Computed values

isolated neutral As–Pd atom pair, lowest-energy state found, zero impact parameter, as a function of c.m. collision energy by scalar-relativistic CCSD(T) (remark: not checked against measurements) → closest-approach distance at 1 eV 1.796 angstrom, closest-approach distance at 3 eV 1.709 angstrom, closest-approach distance at 10 eV 1.549 angstrom, closest-approach distance at 30 eV 1.350 angstrom, closest-approach distance at 100 eV 1.108 angstrom, closest-approach distance at 300 eV 0.880 angstrom
Zn at the Σ13 (320)[001] symmetric tilt grain boundary in fcc Cu, substituting for Cu, 1.45 solute atoms per nm² by LAK + Landauer transport (remark: the same calculation in r2SCAN missed its lab check on pure metals' clean boundaries; may not be converged) → Δγ$_{GB}$ (specific resistance change from the clean GB) -0.006 fΩ m², resistance-area product 0.114 fΩ m², mean electron reflection probability 11.7 %, ballistic Landauer conductance per unit area 1.027 ×10¹⁵ S/m²
Si(100)-(2×1), with one OH and one H on each dimer, and every OH on the same side of the row, reacted hexafluoroacetylacetone (enol) (inserted into a surface Si-Si bond), coverage 0.85 per nm² by r2SCAN on r2SCAN+rVV10 geometries (remark: other products may be lower) → ΔE$_{vac}$ (adsorbate-covered minus adsorbate-free surface) 0.73 eV
bare α-quartz SiO2(0001), closed by siloxane bridges, reaction BCl3 → BCl2* + Cl* (dissociative adsorption), 1.44 nm² cell by transition-state theory on rev-vdW-DF2//r2SCAN+rVV10 (remark: r2SCAN+rVV10 missed its lab check on barriers; may be largely strain) → log10 of the barrier-crossing rate in s⁻¹ per vacant site from the gas phase at 100 °C and 1 Torr -41.5, log10 of the barrier-crossing rate in s⁻¹ per vacant site from the gas phase at 200 °C and 1 Torr -32.6, log10 of the barrier-crossing rate in s⁻¹ per vacant site from the gas phase at 300 °C and 1 Torr -26.7, log10 of the barrier-crossing rate in s⁻¹ per vacant site from the gas phase at 400 °C and 1 Torr -22.5, decadic logarithm of the unimolecular rate constant (s⁻¹) for reaction of the adsorbed complex at 100 °C -34.4, decadic logarithm of the unimolecular rate constant (s⁻¹) for reaction of the adsorbed complex at 200 °C -24.7
ordered Hf$_{0.5}$Zr$_{0.5}$O$_{2}$ (Pc), interstitial hydrogen atom adjacent to the oxygen vacancy, chemically ordered alloy, most stable configuration at every charge state by DD-r2SCAN (remark: not checked against measurements) → relaxation volume for q = -3, E$_{F}$ at the VBM 4.5 Å³, relaxation volume ΔV$_{rel}$ of the -3 charge state, Fermi energy at the conduction band edge -2.0 Å³, strain derivative of the defect formation energy, dE_f/dε, for biaxial tension in the (001) plane, q = -3, E$_{F}$ at the VBM 23 meV/%, first derivative of the defect formation energy with respect to tensile strain, [100] uniaxial stress, q = -3, Fermi level pinned at the top of the valence band 96 meV/%
H$_{2}$Se on 1 ML fcc-site H preadsorbed on Ru(0001), non-dissociative adsorption, θ = 0.99 nm⁻² by r2SCAN+rVV10 → energy cost of deforming the surface to its adsorbed geometry 0.00 eV, adsorbate strain energy (distortion/interaction analysis) 0.00 eV, adsorbate-surface interaction energy E$_{int}$ at the adsorbed geometry -0.24 eV, nonlocal dispersion contribution to the adsorption energy -0.16 eV, ΔZPE_ads 0.02 eV, largest harmonic wavenumber of the adsorbed species 2423 cm-1
a-InGaZnO$_{4}$ model prepared by cooling at 3 K/ps, O atom (bonded to 1 In, 1 Ga and 2 Zn; 2.89 Å from the defect) at an O vacancy holding one H (charge +1; as H on metal; the missing O was bonded to 2 Ga and 1 Zn; nearest metals Ga at 1.7 Å, Zn at 1.8 Å, Ga at 2.1 Å, Zn at 3.6 Å and In at 3.6 Å) by HSE06 on r2SCAN geometries (remark: such values missed their lab check; a learned potential made the glass; includes a lasting rearrangement of the glass) → C_Q (e²qQ/h) of ¹⁷O -1.79 MHz
the reaction W((CH3)3CN)2(N(CH3)2)2(g) + 2 SiH4(g) → WSi2(s) + 2 CH3C(CH2)CH3(g) + 2 CH3NCH2(g) + 3 H2(g) + 2 NH3(g) by ωB97M(2) with measured sublimation enthalpies and rev-vdW-DF2's formation energy of the solid (remark: the same calculation in ωB97M-V missed its lab check) → change in enthalpy on reaction, ΔH, at 298 K 1.45 eV